Computed values

At the r²SCAN level, MgGePAs (R3m, No. 160) shows a calculated band gap of 0.00 eV.

According to GGA-PBE, zinc-blende GaP (F-43m, No. 216) has a bulk modulus of 77 GPa. Experiment gives it a bulk modulus of 88 GPa (zincblende).

At the r²SCAN level, Sc2TlP3 (P-6m2, No. 187) (at 5 GPa) shows a volume of 19.5 Å³ per atom.

At the GGA-PBEsol level, cubic CsSnBr3 (Pm-3m) shows a volume of 38.7 Å³ per atom.

According to GGA-PBEsol, NaCl-type CaS has a shear modulus (Hill average) of 42.12 GPa, a Young's modulus (Hill average) of 103.0 GPa, an elastic constant C11 of 139.1 GPa, an elastic constant C12 of 23.16 GPa and an elastic constant C44 of 33.95 GPa.

According to r²SCAN+rVV10, InScO3 (P63/mmc, No. 194) (on the lattice of InAlO3) (remark: doubtful) has a hole mass (harmonic mean over directions) of 1.161 m_e.

According to GGA-PBEsol, PtTiN2 (R-3m) has a volume of 10.3 Å³ per atom.

At the GGA-PBEsol level, CuGa2SiN4 (P-6m2, No. 187) shows a lattice constant a of 3.190 Å, a lattice constant c of 9.340 Å, a density of 5.791 g/cm³ and a mean distance to the nearest neighbour of 1.890 Å.

At the GGA-PBE level, ErCr4Al8 (I4/mmm, No. 139) shows a volume of 15.4 Å³ per atom.

At the GGA-PBE level, PbRuO2Se (P4/mmm, No. 123) (at 15 GPa) shows a volume of 14.9 Å³ per atom.

According to PBE+U, Sr2Fe2GeO7 (P21) has a net magnetic moment of 0.00 μB per atom.

At the r²SCAN level, LaPd5 (P6/mmm, No. 191) (-1.5% biaxial strain in the (0001) plane) shows a calculated band gap of 0.00 eV.

According to optB86b-vdW, Ga4Se3S (P3m1, No. 156) (+2% biaxial strain in the (0001) plane) has a mean electron effective mass of 0.10 electron masses.

At the WC level, Cs2HgF4 (I4/mmm, No. 139) (+1.5% biaxial strain in the (001) plane) shows an energy relative to the unstrained cell of 1.210 meV/atom and a mean in-plane stress, positive in tension of 0.603 GPa.

According to PET-OMat-S (machine-learned potential), PbSi5C6 (P31m, No. 157) (remark: without LO-TO splitting) has a highest zone-center phonon frequency of 865 cm⁻¹.

At the r²SCAN level, TiTaVSi6 (P2, No. 3) (-1% biaxial strain in the (001) plane) shows a lattice constant a of 4.615 Å, a lattice constant b of 6.414 Å, a lattice constant c of 4.689 Å, a density of 6.149 g/cm³, a mean distance to the nearest neighbour of 2.494 Å and a shortest distance from Ta to its first shell of neighbours of 2.571 Å.